Computed values

Task: estimate the HSE06 result for K₂RbBiCl₆ (Fm3̄m, No. 225).
Answer: calculated VBM–CBM gap 4.8 eV

Q: What does SCAN give for YGa₃InN₅ (Imm2, No. 44)?
A: The directionally averaged hole effective mass (harmonic mean) is 0.536 m₀.